clean (-111) face of ZrO2 in the monoclinic phase, O atom (bonded to C, and to Zr of the surface; O-C 1.27 Å, O-surface Zr 2.22 Å) of intact adsorbed dicobalt hexacarbonyl tert-butylacetylene, coverage 0.75 × 10¹⁴ cm⁻² by r2SCAN ΔSCF on r2SCAN+rVV10 geometries (remark: its lab check passed, but had no case like this; at best metastable, as a reacted form is lower) → core-level O 1s binding energy (from the vacuum level of the adsorbate-free surface, calibrated to one measured line) 536.22 eV, core-level O 1s binding-energy shift (relative to the substrate's own line) 1.07 eV, initial-state part of the O 1s shift (relative to the substrate's own line) 0.42 eV, final-state (screening) part of the O 1s shift (relative to the substrate's own line) 0.65 eV
α-cristobalite SiO2(101) with 4.9 single silanols per nm², surface O atom (bonded to Si, and to Ga of the adsorbate; 0.3 Å below the adsorbate-free surface's top heavy atom) beside the adsorbed product of the step O-GaEt2* → O-Ga(CH2CH2)* + C2H6 (earlier: GaEt3 binds at O-H and loses Et as C2H6), coverage 0.61 per nm² by HSE06 ΔSCF on r2SCAN+rVV10 geometries (remark: its lab check passed, but had no case like this; the product may have lower forms) → core-level O 1s binding energy (from the vacuum level of the adsorbate-free surface, calibrated to one measured line) 536.79 eV, core-level O 1s binding-energy shift (relative to the substrate's own line) -1.16 eV
bare anatase TiO2(101), surface O atom (bonded to 2 Ti, and to Si of the adsorbate; level with the adsorbate-free surface's top heavy atom; one of 2 alike) beside the adsorbed product of the step SiH3* → SiH2* + H* (earlier: SiH3(NiPr2) dissociates at its bond to NiPr2), coverage 0.86 per nm² by r2SCAN ΔSCF on r2SCAN+rVV10 geometries (remark: its lab check passed, but had no case like this; the product may have lower forms) → core-level O 1s binding energy (from the vacuum level of the adsorbate-free surface, calibrated to one measured line) 536.48 eV, core-level O 1s binding-energy shift (relative to the substrate's own line) 0.90 eV, initial-state part of the O 1s shift (relative to the substrate's own line) 0.09 eV, final-state (screening) part of the O 1s shift (relative to the substrate's own line) 0.81 eV
fluorinated bixbyite Y2O3(111), with 3.1 bridging F per nm², surface O atom (bonded to H and 3 Y; 0.6 Å below the adsorbate-free surface's top heavy atom) beside reacted acetylacetone (enol) (split into C5H7O2 (on Y) and H (on O)), coverage 0.52 per nm² by r2SCAN ΔSCF on r2SCAN+rVV10 geometries (remark: its lab check passed, but had no case like this; other products may be lower) → core-level O 1s binding energy (from the vacuum level of the adsorbate-free surface, calibrated to one measured line) 536.43 eV, core-level O 1s binding-energy shift (relative to the substrate's own line) 2.46 eV, initial-state part of the O 1s shift (relative to the substrate's own line) 1.28 eV, final-state (screening) part of the O 1s shift (relative to the substrate's own line) 1.18 eV
clean Mo(110), O atom (bonded to H and C, and to 2 Mo of the surface) of intact adsorbed tBuOH, coverage 0.89 × 10¹⁴ cm⁻² by PBEsol ΔSCF on r2SCAN+rVV10 geometries (remark: its lab check passed, but had no case like this) → core-level O 1s binding energy (from the Fermi level, calibrated to one measured line) 533.44 eV
hydroxylated hexagonal La2O3(0001), with 10.0 OH per nm², surface O atom (bonded to 2 H and 2 La; donating an H bond to F, donating an H bond to O; 0.1 Å above the adsorbate-free surface's top heavy atom) beside reacted HF (split into F (on La) and H (on O)), coverage 0.83 per nm² by HSE06 ΔSCF on r2SCAN+rVV10 geometries (remark: its lab check passed, but had no case like this; one of several forms of this termination; the surface is metastable, as it has a lower form; other products may be lower; a little less sure, as it converged slowly) → core-level O 1s binding energy (from the vacuum level of the adsorbate-free surface, calibrated to one measured line) 536.25 eV
hydroxylated monoclinic HfO2(-111), with 2.3 terminal OH and 2.3 bridging OH per nm², surface O atom (bonded to Hf, and to Al of the adsorbate; 0.1 Å above the adsorbate-free surface's top heavy atom) beside the adsorbed product of the step O-H* + O-AlMe(OiPr)* → (O)2Al(OiPr)* + CH4 (earlier: AlMe2(OiPr) monomer binds at O-H and loses Me as CH4), coverage 0.76 per nm² by r2SCAN ΔSCF on r2SCAN+rVV10 geometries (remark: its lab check passed, but had no case like this; the product may have lower forms) → core-level O 1s binding energy (from the vacuum level of the adsorbate-free surface, calibrated to one measured line) 534.57 eV, core-level O 1s binding-energy shift (relative to the substrate's own line) -0.63 eV, initial-state part of the O 1s shift (relative to the substrate's own line) -1.11 eV, final-state (screening) part of the O 1s shift (relative to the substrate's own line) 0.48 eV
Ir(111) surface with a 1/4 ML (2×2) oxygen overlayer in fcc hollow sites, surface O atom (bonded to Ir, and to Ti of the adsorbate; 0.7 Å above the adsorbate-free surface's top heavy atom) beside intact adsorbed TiF4, coverage 0.98 × 10¹⁴ cm⁻² by r2SCAN ΔSCF on r2SCAN+rVV10 geometries (remark: its lab check passed, but had no case like this; partly dissociated, with a bond stretched by over 18%; a bond of the surface opens) → core-level O 1s binding energy (from the Fermi level, calibrated to one measured line) 529.12 eV
hydroxylated (1-102) surface of α-Al2O3 with OH coverages of 4.1 nm⁻² (terminal) and 4.1 nm⁻² (bridging), O atom (bonded to H and C, and to Al of the surface; donating an H bond to O) of intact adsorbed acetic acid, coverage 0.82 × 10¹⁴ cm⁻² by HSE06 ΔSCF on r2SCAN+rVV10 geometries (remark: a bond of the surface opens) → core-level O 1s binding energy (from the vacuum level of the adsorbate-free surface, calibrated to one measured line) 537.71 eV, core-level O 1s binding-energy shift (relative to the substrate's own line) 1.95 eV
bare TiN(100), O atom (bonded to C and Si, and to Ti of the surface; O-C 1.43 Å, O-Si 1.70 Å, O-surface Ti 2.21 Å) of intact adsorbed Si(OEt)4, coverage 0.86 per nm² by r2SCAN ΔSCF on r2SCAN+rVV10 geometries (remark: its lab check passed, but had no case like this; the hole is probably overscreened in this small cell) → core-level O 1s binding energy (from the Fermi level, calibrated to one measured line) 533.51 eV
clean Pt(111), O atom (in CH2O; bonded to C, and to 2 Pt of the surface) of the adsorbed product of the step OMe* → H2C=O* + H* (earlier: OMe is adsorbed alone), coverage 0.94 × 10¹⁴ cm⁻² by PBEsol ΔSCF on r2SCAN+rVV10 geometries (remark: the program warned about the relaxation's electronic state; the product may have lower forms) → core-level O 1s binding energy (from the Fermi level, calibrated to one measured line) 530.53 eV
adsorbate-free Si(100) with buckled Si-Si dimers in a p(2×2) arrangement, O atom (bonded to Mo, and to Si of the surface; O-Mo 1.89 Å, O-surface Si 1.68 Å) of intact adsorbed MoO2Cl2, coverage 0.85 × 10¹⁴ cm⁻² by HSE06 ΔSCF on r2SCAN+rVV10 geometries (remark: its lab check passed, but had no case like this; at best metastable, as a reacted form is lower; less sure, as electrons probably drifted into a level that the hole pulls down) → core-level O 1s binding energy (from the vacuum level of the adsorbate-free surface, calibrated to one measured line) 536.20 eV
Ru(0001)/amorphous SiO2/Ru(0001) with an excess of 1.1 O atoms nm⁻², O atom (bonded to 1 Si at 1.60 Å and 1 Ti at 1.82 Å with an angle of 155°; bonded to the added Ti; 3.8 Å into the amorphous SiO2 from the electrode's outer plane) at Ti on Si's site (2.6 Å into the amorphous SiO2 from the electrode's outer plane) in a stack by PBEsol ΔSCF on r2SCAN geometries (remark: atoms' shifts narrowly missed their lab check; one small model of the interface; the oxide's binding energies are probably too high) → core-level O 1s binding energy (from the Fermi level, calibrated to one measured line) 530.84 eV
Mo(110)–monoclinic HfO2(010)–Mo(110) junction with O added at an areal density of 5.6 nm⁻², O atom (bonded to 1 Mo at 2.01 Å and 2 Hf at 2.03 to 2.05 Å; 2.9 Å from the defect's centre; 1.9 Å into the monoclinic HfO2(010) from the electrode's outer plane) at N on O's site (1.7 Å into the monoclinic HfO2(010) from the electrode's outer plane) in a stack by LAK ΔSCF on r2SCAN geometries (remark: atoms' shifts narrowly missed their lab check; one small model of the interface; the oxide's binding energies are probably too high) → core-level O 1s binding energy (from the Fermi level, calibrated to one measured line) 529.84 eV
hydroxylated (0001) surface of wurtzite ZnO with 5.6 bridging OH groups per nm², surface O atom (bonded to H and 2 Zn; accepting an H bond from O; 0.2 Å above the adsorbate-free surface's top heavy atom) beside the adsorbed product of the step O-InEt2* + H2O → O-InEt(OH)* + C2H6 (earlier: InEt3 binds at O-H and loses Et as C2H6), coverage 0.92 × 10¹⁴ cm⁻² by r2SCAN ΔSCF on r2SCAN+rVV10 geometries (remark: its lab check passed, but had no case like this; the slab has an unscreened polarization field; the slab's own field lowers the top's lines by roughly 0.2 eV against the substrate's; the product may have lower forms) → core-level O 1s binding energy (from the vacuum level of the adsorbate-free surface, calibrated to one measured line) 534.52 eV, core-level O 1s binding-energy shift (relative to the substrate's own line) 1.25 eV, initial-state part of the O 1s shift (relative to the substrate's own line) 0.23 eV
clean Al(111), O atom (in C4O4W; bonded to C; one of 4 alike) of the adsorbed product of the step W(CO)5* → W(CO)4* + CO* (earlier: W(CO)6 dissociates at its bond to CO), coverage 0.91 × 10¹⁴ cm⁻² by r2SCAN ΔSCF on r2SCAN+rVV10 geometries (remark: its lab check passed, but had no case like this; the product may have lower forms; a charge-transfer final state, so the main line may lie higher) → core-level O 1s binding energy (from the Fermi level, calibrated to one measured line) 532.31 eV
a-Ta2O5 with OH coverage of 4.7 nm⁻², surface O atom (bonded to Ta; accepting an H bond from N; 0.4 Å below the adsorbate-free surface's top heavy atom) beside reacted SiMe3(NMe2) (turned into C5H16NSi (with H from the slab, with no bond to the surface)), coverage 0.79 × 10¹⁴ cm⁻² by r2SCAN ΔSCF on r2SCAN+rVV10 geometries (remark: its lab check passed, but had no case like this; one small patch, and a learned potential made the glass; the surface is metastable, as it has a lower form; other products may be lower) → core-level O 1s binding energy (from the vacuum level of the adsorbate-free surface, calibrated to one measured line) 534.87 eV, core-level O 1s binding-energy shift (relative to the substrate's own line) -0.37 eV, initial-state part of the O 1s shift (relative to the substrate's own line) -0.46 eV, final-state (screening) part of the O 1s shift (relative to the substrate's own line) 0.09 eV
OH/H-terminated Ge(100)-(2×1) (one of each per dimer, all OH on the same side of the dimer row), surface O atom (bonded to Ge, and to Sn of the adsorbate; level with the adsorbate-free surface's top heavy atom) beside the adsorbed product of the step O-H* + Sn(NMe2)4 → O-Sn(NMe2)3* + HNMe2, coverage 0.78 × 10¹⁴ cm⁻² by r2SCAN ΔSCF on r2SCAN+rVV10 geometries (remark: its lab check passed, but had no case like this; the product may have lower forms) → core-level O 1s binding energy (from the vacuum level of the adsorbate-free surface, calibrated to one measured line) 534.91 eV
pristine GaN (10-10) facet, O atom (in C6O5W; bonded to C; 5.2 Å above the adsorbate-free surface's top heavy atom) of reacted W(CO)6 (split into C6O5W (on Ga and N) and O (on Ga)), coverage 1.01 × 10¹⁴ cm⁻² by HSE06 ΔSCF on r2SCAN+rVV10 geometries (remark: its lab check passed, but had no case like this; other products may be lower; less sure, as electrons probably drifted into a level that the hole pulls down) → core-level O 1s binding energy (from the vacuum level of the adsorbate-free surface, calibrated to one measured line) 538.82 eV
pristine InAs (110) facet, O atom (in ClMoO2; bonded to Mo, and to In of the surface; one of 2 alike) of the adsorbed product of the step MoO2Cl2 → MoO2Cl* + Cl*, coverage 0.64 × 10¹⁴ cm⁻² by PBEsol ΔSCF on r2SCAN+rVV10 geometries (remark: its lab check passed, but had no case like this; the product may have lower forms; less sure, as electrons probably drifted into a level that the hole pulls down) → core-level O 1s binding energy (from the vacuum level of the adsorbate-free surface, calibrated to one measured line) 535.76 eV
hydroxylated β-Ga2O3(010) at a terminal OH coverage of 5.8 nm⁻² and a bridging OH coverage of 5.8 nm⁻², surface O atom (bonded to 2 Ga, and to Ga of the adsorbate; 1.8 Å below the adsorbate-free surface's top heavy atom) beside the adsorbed product of the step O-GaMe2* + H2O → O-GaMe(OH)* + CH4 (earlier: GaMe3 binds at O-H and loses Me as CH4), coverage 0.73 × 10¹⁴ cm⁻² by r2SCAN ΔSCF on r2SCAN+rVV10 geometries (remark: its lab check passed, but had no case like this; the product may have lower forms) → core-level O 1s binding energy (from the vacuum level of the adsorbate-free surface, calibrated to one measured line) 536.07 eV, core-level O 1s binding-energy shift (relative to the substrate's own line) 0.33 eV, initial-state part of the O 1s shift (relative to the substrate's own line) 0.17 eV, final-state (screening) part of the O 1s shift (relative to the substrate's own line) 0.16 eV
Hf0.5Zr0.5O2 (orthorhombic) between TiN(111) contacts, O atom (bonded to 3 Ti at 2.06 to 2.54 Å and 2 Hf at 2.17 to 2.27 Å; 2.6 Å from the defect's centre; 1.5 Å outside the electrode's outer plane that the polarization points away from) at interstitial H (1.8 Å into the orthorhombic Hf0.5Zr0.5O2 from the electrode's outer plane that the polarization points away from) in a stack by r2SCAN ΔSCF (remark: atoms' shifts narrowly missed their lab check; one small model of the interface; the stack's own moments are left out; the oxide's binding energies are probably too high) → core-level O 1s binding energy (from the Fermi level, calibrated to one measured line) 531.19 eV
clean Co(0001), O atom (bonded to O, and to Co of the surface; one of 2 alike) of intact adsorbed O3, coverage 1.19 × 10¹⁴ cm⁻² by RPBE ΔSCF on r2SCAN+rVV10 geometries (remark: at best metastable, as a reacted form is lower) → core-level O 1s binding energy (from the Fermi level, calibrated to one measured line) 530.62 eV
a-InGaZnO4 with OH coverage of 6.9 nm⁻², surface O atom (bonded to Ga and In, and to Hf of the adsorbate; 0.3 Å below the adsorbate-free surface's top heavy atom) beside the adsorbed product of the step O-Hf(NEtMe)3* + H2O → O-Hf(NEtMe)2(OH)* + HNEtMe (earlier: Hf(NEtMe)4 binds at O-H and loses NEtMe as HNEtMe), coverage 0.86 × 10¹⁴ cm⁻² by HSE06 ΔSCF on r2SCAN+rVV10 geometries (remark: its lab check passed, but had no case like this; one small patch, and a learned potential made the glass; the surface is metastable, as it has a lower form; the product may have lower forms) → core-level O 1s binding energy (from the vacuum level of the adsorbate-free surface, calibrated to one measured line) 534.95 eV, core-level O 1s binding-energy shift (relative to the substrate's own line) 0.41 eV